Simulation summary

According to HSE06, As on Ga's site near the interface of Al2O3 on As-terminated In0.5Ga0.5As(001) (5.4 Å into the In0.5Ga0.5As from interface 2, the lower As-terminated (001) face of In0.5Ga0.5As against Al2O3, at a site bonded to 4 As, Fermi level at the VBM of In0.5Ga0.5As, against grey As and α-Ga) (remark: one site in one model; not converged with the cell's size; a hybrid's energy for a metal is a doubtful reference; not checked against measurements) has a formation energy (charge -2) of 3.84 eV.
At the optB88-vdW//rev-vdW-DF2 level, CH3CHI on (CH3)3CN-precovered Mo(110) (2.9 (CH3)3CN/nm²) (surface cell area 1.75 nm²) (remark: the same calculation in rev-vdW-DF2 missed its lab check on clean surfaces) shows a formation energy (against CH4(g), HI(g) and H2(g)) of 2.34 eV.
At the optB88-vdW//rev-vdW-DF2 level, adsorbed SiClN(CH3)2 on the silicon-terminated (210) surface of HfSi (indexed with b < c < a) (remark: the same calculation in rev-vdW-DF2 missed its lab check) shows a formation energy (against CH4(g), NH3(g), SiH4(g), HCl(g) and H2(g)) of -0.92 eV.
At the r2SCAN+rVV10//rev-vdW-DF2 level, OH on Si-precovered (12.3 Si/nm²) Ru/Si-terminated CsCl-type RuSi(110) (surface cell area 0.97 nm²) (remark: the same calculation in rev-vdW-DF2 missed its lab check on clean surfaces) shows a formation energy (against H2O(g) and H2(g)) of -1.10 eV and a change in adsorption energy from the clean surface (positive if weaker) of -0.69 eV.